At the SevenNet-l3i5 (machine-learned potential) level, V₃Zn in Cmmm, orthorhombic shows a bulk elastic modulus of 121 GPa.
According to PBEsol, AlCl₆Rb in P1, triclinic has a bulk elastic modulus of 5 GPa.
At the HISS+SOC level, InTa₃ in P4/mmm, tetragonal shows a bulk elastic modulus of 180 GPa.
At the PBEsol level, HfZnGa2 in P4/mmm shows a bulk elastic modulus of 116 GPa.
At the PBEsol level, HfN₃Ti₂ in Immm, orthorhombic shows a bulk elastic modulus of 284 GPa.
At the PET-OMat-S (machine-learned potential) level, AlS₃TeTlZn in P1, triclinic shows a bulk elastic modulus of 34 GPa.
At the HSE06 level, Gd₃KNa₂S₆ in C2/m, monoclinic shows a bulk elastic modulus of 45 GPa.
At the PBEsol level, Ta3MoSi2 in Fmm2 shows a bulk elastic modulus of 233 GPa.
According to PET-OMAD-S (machine-learned potential), In₄P₃Sb in P4̄3m, cubic has a bulk elastic modulus of 57 GPa.
According to MACE-MPA-0 (machine-learned potential), BaGe₂YZn₂ in P3̄m1, trigonal has a bulk elastic modulus of 52 GPa.
According to r²SCAN, HgSiN2 in I-42d has a bulk elastic modulus of 189 GPa.
At the r²SCAN level, HgSeSn in P3m1, trigonal shows a bulk elastic modulus of 24 GPa.